Calculated properties

crystal, space group, system, functional, remark, result
Cr single atom on a free-standing 1H-MoTe2 monolayer with a single O-for-Te substitution in the top Te layer, -, -, HSE06+rVV10 on r2SCAN+rVV10 geometries, not checked against measurements; a trap on the path costs more to leave; assumes that the spin changes freely, barrier to pass through the sheet from where it lands (from above) 1.60 eV; barrier to pass through the sheet from where it lands (from below) 1.07 eV
diamond-cubic Ge, Fd-3m, Ba on Ge's site, r2SCAN, -, "unpaired electrons (charge 0) 0.0; unpaired electrons (charge -1) 1; unpaired electrons (charge -2) 0.0; local moment on the Ba atom (charge -1, in its PAW sphere) 0.01 μB"
α-cristobalite SiO2(101) with 4.9 single silanols per nm², -, "reaction O-SiH2(NEt2)* + NH2 → O-SiH2(NEtCHMe)* + NH3 (hydrogen abstraction by a radical; following O-H* + SiH2(NEt2)2 → O-SiH2(NEt2)* + HNEt2; the grafted Si is bonded to one O of the surface), 1.63 nm² cell", RPBE//r2SCAN+rVV10, not checked against measurements; depends by tenths of an eV on whether the radical is hydrogen-bonded; depends on whether the radical takes a hydrogen bond, "activation barrier (from the adsorbed state) 0.09 eV; transition-state energy (relative to the separated reactants) 0.09 eV; reverse barrier (from the adsorbed products) 0.80 eV; overall barrier (largest rise from any state to a later one, desorption included) 0.09 eV"
β-Si3N4, P63/m, "Ge on Si's site next to a vacancy of N, on the N site with 3 Si neighbours at a mean 1.73 Å, net spin 1 μB at charge 0 and 0 μB at charge -1, in a metastable form at charge -1", r2SCAN + one-dimensional multiphonon theory with HSE06 coupling, "depends on where the coupling is taken; such values missed their lab check badly, and real capture can be far faster", direct multiphonon capture cross-section at 300 K (electron capture at charge 0) 1.8e-20 cm²
Pt in place of one Ti atom 4.7 Å below the Si-terminated C54-TiSi2(111) surface, -, axes a < b < c, RPBE on rescaled rev-vdW-DF2 geometries, the same calculation in rev-vdW-DF2 missed its lab check on pure metals; the clean surface is partly reconstructed, "substitution energy (Pt taken from solid Pt, Ti returned to solid Ti) 1.34 eV"
TiTaN2, I41/amd, "Mo on Ta's site, an ordered alloy", r2SCAN, not checked against measurements, solution energy (against bulk Mo and bulk Ta) 1.24 eV
Al2O3 on (110)-oriented In0.5Ga0.5As, -, model's 3 O atoms bonded to four Al in the amorphous Al2O3 in a stack, PBEsol on HSE06 geometries, atoms' shifts narrowly missed their lab check; one small model of the interface; the alloy is an ordered stand-in, mean initial-state O 1s binding-energy shift (relative to the mean line inside the amorphous Al2O3) 0.22 eV; lowest initial-state O 1s binding-energy shift (relative to the mean line inside the amorphous Al2O3) -0.06 eV; highest initial-state O 1s binding-energy shift (relative to the mean line inside the amorphous Al2O3) 0.42 eV
sapphire (aluminum oxide), -, "complex formed by substitutional carbon on the oxygen site and a copper interstitial, charge -1, C1 symmetry, local vibrational mode: the highest of 2", r2SCAN, "its lab check passed, but had no case like this", harmonic wavenumber 1033 cm-1; harmonic wavenumber (¹³C in place of ¹²C at the defect's C) 1000 cm-1
Cu2O(100) slab with 5.6 bridge-bonded OH per nm² (native Cu oxide model), -, "reaction O-H* + HfCpCl3 → O-Hf(C5H5)Cl2* + HCl (HfCpCl3 = trichloro(cyclopentadienyl)hafnium), slab cell with a surface area of 1.43 nm²", r2SCAN+rVV10, not checked against measurements, reaction energy (from the separated reactants to the adsorbed products) -0.89 eV; reaction energy (from the separated reactants to the separated products) -0.64 eV; desorption energy of the gaseous product 0.25 eV
"Sc,F-codoped monoclinic HfO2 (P21/c) with Sc on 6.25% of cation sites and F on 3.12% of anion sites", -, "fully relaxed Hf30Sc2O62F2 supercell, one special quasi-random structure", r2SCAN+rVV10, -, effective coordination number of Sc 6.8; mean bond length of Sc 2.142 Å; effective coordination number of Hf 6.7; mean bond length of Hf 2.125 Å; effective coordination number of O 3.5; mean bond length of O 2.125 Å
Gd-doped tetragonal (P42/nmc) Hf0.5Zr0.5O2 with Gd on 6.25% of cation sites and compensating vacancies on 1.56% of O sites, -, "Hf15Zr15Gd2O63 SQS supercell, one configuration, matched to the polar phase's (001) plane at 0% biaxial strain, own lowest-energy orientation", LDA, the same calculation in r2SCAN+rVV10 missed its lab check, "mean static permittivity (at fixed strain) 40.7; static permittivity normal to the film (at fixed strain, with its fourfold axis in the film's plane) 47.3; lowest principal static permittivity (at fixed strain) 21.5; middle principal static permittivity (at fixed strain) 45.6; highest principal static permittivity (at fixed strain) 55.1"
reaction [WO2(OH)2(H2O)2] + H3PO4 ⇌ [WO2(H2PO4)(OH)(H2O)2] + H2O in aqueous solution, -, "ligand, in any protonation state: phosphate", r2SCAN-D4/SMD//B3LYP-D4 with no outer waters, "not checked against measurements, and ωB97M-V/SMD's mean absolute error on binding constants is 8.1 log units", log10 of the equilibrium constant at 25 °C 2.2
"free-standing SnO2(100) thin film (rutile, P42/mnm, 6 cation layers)", -, no adsorbates, one-shot HSE06 on r2SCAN+rVV10 orbitals and geometries, not checked against measurements; the k-mesh can miss a band edge, ionisation energy (mean of both faces) 9.21 eV
glassy InGaZnO4, -, "O atom (bonded to 1 In, 2 Ga and 1 Zn; 3.15 Å from the defect) at interstitial H (charge -1; as a hydroxyl; nearest metals Zn at 2.3 Å, Ga at 2.5 Å, Zn at 2.8 Å, Ga at 2.9 Å and Ga at 3.2 Å)", r2SCAN, "such values missed their lab check; a learned potential made the glass; it may ionize in a larger cell; metals trap two of the electrons, and in HSE06 such forms are almost never as stable as charge +1; includes a lasting rearrangement of the glass", quadrupole coupling C_Q of ¹⁷O 3.53 MHz; field-gradient asymmetry η 0.54
the reaction cyclo[CH2CHCHCHCHCH]* → C6H6* + H* on Rh(111), -, -, harmonic transition-state theory on RPBE//rev-vdW-DF2, -, "log10 of the forward rate constant in s⁻¹ (200 °C) 9.3; log10 of the forward rate constant in s⁻¹ (300 °C) 10.0; log10 of the forward rate constant in s⁻¹ (400 °C) 10.4; log10 of the backward rate constant in s⁻¹ (300 °C, per site at unit coverages) 5.0"
substitutional Cl at the O site in an amorphous Al2O3 stack between Mo(110) electrodes with 6.2 extra O/nm², -, "interface 1, 1.5 Å from the electrode's outermost plane, site bonded to 1 Al and 3 Mo, 8.9×10¹³ /cm²", r2SCAN, one site in one model; includes a wider rearrangement of the stack; only its sign was checked against measurements, shift of the electron barrier (positive if the effective work function rises) -0.11 eV
BaAg2As2, I4/mmm, r2SCAN structure, LAK, -, ballistic conductance per area (across the (001) plane) 0.175 ×10¹⁵ S/m²; ballistic conductance per area (across the (100) plane) 0.113 ×10¹⁵ S/m²; ballistic conductance per area (across the (110) plane) 0.122 ×10¹⁵ S/m²; ballistic conductance per area (across the (101) plane) 0.122 ×10¹⁵ S/m²; ballistic conductance per area (across the (111) plane) 0.125 ×10¹⁵ S/m²
molybdenum disilicide, I4/mmm, "suspended 1.06 nm diameter [100]-oriented nanowire, 21 atoms per unit cell, composition Mo7Si14, T = 300 K, transport along the wire axis", r2SCAN, "not checked against measurements; magnetic here, unlike the bulk, perhaps spuriously; functionals differ widely on its moments; its moments gain little, and may vanish with more k-points", ballistic conductance 4.23 G₀; ballistic conductance per cross-sectional area 0.374 ×10¹⁵ S/m²; ratio to the bulk's ballistic conductance per area 3.45; ratio to the bulk's conductivity (at the same constant relaxation time) 2.29; share of the ballistic conductance in the majority spin channel 52 %
gas-phase DEA reaction SeO2Cl2 + e⁻ → SeOCl2⁻ + O, -, -, r2SCAN-D4//ωB97X-D3(BJ), not checked against measurements, thermochemical threshold energy at 0 K -0.60 eV
interstitial H2 molecule in amorphous In-Ga-Zn oxide (In:Ga:Zn = 3:1:2), -, "void-adjacent site average, E_F = E_CBM, vs. H2(g)", DD-PBE0, a learned potential made the glass; not checked against measurements, "formation energy (charge 0, where H2 stays whole) 0.22 eV"
amorphous In-Ga-Zn-O (In:Ga:Zn = 4:1:1), -, "In atom (neighbours O at 2.09, 2.09, 2.11, 2.14 and 2.17 Å; nearest metal In at 3.14 Å; 2.36 Å from the defect) at an O vacancy (charge +1; the missing O was bonded to 3 In and 2 Zn; nearest metals In at 2.4 Å, Zn at 2.4 Å, In at 2.5 Å, Zn at 2.5 Å and In at 2.6 Å)", LAK on r2SCAN geometries, not checked against measurements; a learned potential made the glass; it may ionize in a larger cell; the isotropic part lacks core polarization; this form is never the stable one in HSE06, isotropic ¹¹⁵In hyperfine coupling 59.8 MHz; principal ¹¹⁵In hyperfine value (smallest in size) 56.4 MHz; principal ¹¹⁵In hyperfine value (middle in size) 56.7 MHz; principal ¹¹⁵In hyperfine value (largest in size) 66.2 MHz
polar orthorhombic (Pca21) HfO2 with Nd on 6.25% of the cation sites and compensating vacancies on 1.56% of the O sites, -, "(001) film at -2% biaxial strain, one quasi-random Hf30Nd2O63 cell", r2SCAN+rVV10, -, density 10.528 g/cm³; effective polar phonon frequency 314 cm-1
α-stannous oxide, P4/nmm, "substitutional sodium on the tin site, chemical potentials referenced to the elemental phases", r2SCAN+rVV10 with HSE06 band edges, an unsure finite-size correction; not checked against measurements, formation energy with Fermi level in mid gap -1.08 eV; most stable charge with Fermi level in mid gap -1 e
ScAl, Pm-3m, scandium vacancy, r2SCAN + dilute-defect thermodynamics, this method missed its lab check on diffusion in compounds, effective (Arrhenius) formation energy at 300 °C (stoichiometric crystal) 0.74 eV; effective (Arrhenius) formation energy at 300 °C (0.2 at.% excess Al) 0.17 eV; effective (Arrhenius) formation energy at 300 °C (0.2 at.% excess Sc) 1.15 eV
the gas-phase dissociative ionization e⁻ + Sb(CF3)2 → Sb(CF3) + CF3⁺ + 2 e⁻, -, -, ωB97M-V//ωB97X-D3(BJ), not checked against measurements, thermochemical threshold energy at 0 K 11.16 eV
one Pb atom on free-standing monolayer 1H-NbS2 with one S vacancy in the upper face, -, where it lands from below, rev-vdW-DF2, the same calculation in r2SCAN+rVV10 missed its lab check, height above the sheet's mid-plane -2.64 Å
the gas-phase dissociative electron attachment e⁻ + ZrCpBr → ZrCp + Br⁻, -, -, B2GP-PLYP-D3(BJ)//ωB97X-D3(BJ), not checked against measurements; a ground state's spin is unsure, thermochemical threshold energy at 0 K 1.91 eV
aqueous [WF4(OH)(H2O)], -, "octahedral, doublet", B3LYP-D4/C-PCM with no outer waters, -, shortest bond length from W to F 1.900 Å; longest bond length from W to F 1.945 Å; bond length from W to hydroxide 1.813 Å; bond length from W to water 2.145 Å
Al(CH2CHCH2)(CH3)2 adsorbed on NiAl(110) exposing both Al and Ni atoms, -, -, detailed balance with unit sticking on optB88-vdW//rev-vdW-DF2, the same calculation in rev-vdW-DF2 missed its lab check on binding energies, log10 of the desorption rate constant in s⁻¹ (200 °C) 5.1; log10 of the desorption rate constant in s⁻¹ (300 °C) 7.4; log10 of the desorption rate constant in s⁻¹ (400 °C) 9.0
IrSi, Pnma, "randomly placed Si atoms on Ir sites, 3.0 per 100 lattice sites, or 6% of the Ir sites, atoms at rest, averaged over directions", PBEsol + Kubo-Greenwood, "not checked against measurements; part may come from the host's own distortion; a cell changed shape, which a film might not allow", residual resistivity 137 μΩ cm; residual resistivity per defect concentration 46 μΩ cm per % of sites
amorphous In-Ga-Zn-O (In:Ga:Zn = 3:2:1), -, "O atom (bonded to 2 Ga and 1 Zn at 1.79 to 2.06 Å), defect-free, melt-quenched sample 2", r2SCAN with semicore states, such values missed their lab check; a learned potential made the glass, quadrupole coupling C_Q of ¹⁷O 4.02 MHz
Y_Se point defect in suspended monolayer 2H-MoSe2, -, -, r2SCAN+rVV10, "a lower bound, as the guest's own compounds aren't counted; not checked against measurements", "formation energy when neutral (Mo-rich, with Y from hcp Y) 0.29 eV; formation energy when neutral (Se-rich, with Y from hcp Y) 1.31 eV"